DFT results

When La2AlLuO6 in Pm (+1% uniaxial strain along [001]) is calculated with r2SCAN (remark: doubtful), the orientationally averaged effective hole mass (harmonic average) is 3.176 m₀.

When Cu4ZnCdSn2S8 in C2 (+2% biaxial strain in the (001) plane, other dimensions held) is calculated with r2SCAN, the strain energy is 7.813 meV/atom and the average in-plane normal stress (+ tensile, − compressive) is 3.104 GPa.

When trigonal Mo3IrPtAl3 in P3, #143 (P3-type order, 58% pairs of dissimilar atoms) is calculated with MACE-MPA-0 (machine-learned potential), the E_f is -0.3 eV atom⁻¹.

When tetragonal NbO2 in I41/a, #88 is calculated with r2SCAN, the a is 9.686 Å, the c-axis length is 5.992 Å, the density ρ is 5.904 g cm⁻³, the mean NN distance is 1.952 Å and the minimum pair distance r_min around Nb sites is 1.924 Å. Experimentally, NbO2 (tetragonal, I41/a) has a density of 5.9 g/cm³ (theoretical density).